Calculated properties

We ran rev-vdW-DF2 on the reaction 1/2 [Cu(Me-amd)]2(g) + 1/4 O2(g) → Cu(s) + 2/3 HMe-amd(g) + 1/3 CH3NC(CH3)NCO(g) + 1/6 H2O(g) (HMe-amd: N,N'-dimethylacetamidine, Me-amd: N,N'-dimethylacetamidinate) (remark: this method missed its lab check, putting depositions too far uphill) and found that its reaction energy (electronic) is -1.24 eV, its reaction Gibbs energy at 200 °C with all gaseous species at partial pressures of 1 bar is -1.66 eV, its reaction Gibbs energy at 300 °C with all gaseous species at partial pressures of 1 bar is -1.74 eV and its reaction Gibbs energy at 400 °C with all gaseous species at partial pressures of 1 bar is -1.83 eV.